First-principles data

amorphous InGaZnO4 with 6.9 OH groups/nm², C atom (bonded to H, O and 2 C) of intact adsorbed iPrOH, coverage 0.86 per nm² / PBEsol ΔSCF on r²SCAN+rVV10 geometries (remark: its lab check passed, but had no case like this; one small patch, and a learned potential made the glass; the surface is metastable, as it has a lower form) / core-level C 1s binding energy (from the vacuum level of the adsorbate-free surface, calibrated to one measured line) 291.68 eV
bare Ru(0001), C atom (bonded to 3 H and C; C-C 1.53 Å) of intact adsorbed AlEt3, coverage 0.99 per nm² / RPBE ΔSCF on r²SCAN+rVV10 geometries (remark: its lab check passed, but had no case like this; partly dissociated, with a bond stretched by over 18%) / core-level C 1s binding energy (from the Fermi level, calibrated to one measured line) 284.45 eV
clean (110) surface of molybdenum, C atom (in C2H5; bonded to 3 H and C, and to Mo of the surface; one of 2 alike) of the adsorbed product of the step ZnEt* → Zn* + Et* (earlier: ZnEt2 dissociates at its bond to Et), coverage 0.89 per nm² / r²SCAN ΔSCF on r²SCAN+rVV10 geometries (remark: its lab check passed, but had no case like this; the product may have lower forms) / core-level C 1s binding energy (from the Fermi level, calibrated to one measured line) 285.13 eV
(0001) surface of β-Si3N4 with NH2 and NH coverages of 6.0 and 6.0 nm⁻², C atom (in C9H24HfN3; bonded to 3 H and N; C-N 1.46 Å; one of 2 alike) of the adsorbed product of the step N-H* + Hf(NEtMe)4 → N-Hf(NEtMe)3* + HNEtMe, coverage 0.67 per nm² / r²SCAN ΔSCF on r²SCAN+rVV10 geometries (remark: its lab check passed, but had no case like this; the product may have lower forms) / core-level C 1s binding energy (from the vacuum level of the adsorbate-free surface, calibrated to one measured line) 289.16 eV